First-principles data

At the r2SCAN's bands fitted to HSE06's (with spin-orbit coupling) level, rhombohedral ScInSe2 (R-3m) shows a band gap of the bands used, in HSE06 with spin-orbit coupling of 0.44 eV.
According to r2SCAN's bands fitted to HSE06's (with spin-orbit coupling), rhombohedral ordered Mg2Ge0.5Si0.5 (R-3m) (temperature: 300, bands: hse06, carriers: electrons, doping: 19) has a band gap of the bands used, in HSE06 with spin-orbit coupling of 0.48 eV.
At the r2SCAN's bands fitted to HSE06's (with spin-orbit coupling) level, orthorhombic Rb2SeS2 (Cmc21) shows a band gap of the bands used, in HSE06 with spin-orbit coupling of 2.06 eV.
According to r2SCAN's bands fitted to HSE06's (with spin-orbit coupling), orthorhombic Cs2Te3 (Cmc21) has a band gap of the bands used, in HSE06 with spin-orbit coupling of 1.08 eV.